Calculated properties

- a-HfO2 with an OH site density of 6.7 sites/nm², dimethylbis(methylcyclopentadienyl)hafnium adsorbed, surface cell area 1.19 nm²: ωB97M-V//r²SCAN+rVV10 (remark: not checked against measurements; crowded by its periodic images; one patch of a glass that a learned potential made) molecular adsorption energy, E(surface + molecule) − E(surface) − E(molecule) -1.56 eV
- reaction CF3C(O)2CHC(CF3)O* → hfac* + O* on Rh(211), hfac: hexafluoroacetylacetonate: optB88-vdW//rev-vdW-DF2 (remark: the same calculation in rev-vdW-DF2 missed its lab check) forward activation barrier from the adsorbed reactant 0.33 eV
- the reaction CH2NH2* → CHNH2* + H* on Al/Rh-terminated RhAl(110): rev-vdW-DF2 carbon-hydrogen distance in the activated complex (bond being broken) 1.66 Å, magnitude of the TS imaginary frequency with the slab atoms held fixed 756 cm-1, net Bader charge of the adsorbate at the transition state -0.47 e, E_ZPE(TS) − E_ZPE(IS) -0.15 eV
- Si substituting for Co at the asymmetric 61.9° grain boundary (1 -5 5)/(-7 -1 1) (Σ17) in fluorite CoSi2, most favorable arrangement found at an antisite density of 7.93 nm⁻²: LAK + Landauer transport (remark: the same calculation in r2SCAN missed its lab check on pure metals' clean boundaries; includes any change in the boundary's own structure; a lower structure may exist; may depend on the cell's size; may not be converged) added area-specific resistance vs. the undoped boundary -0.020 fΩ m²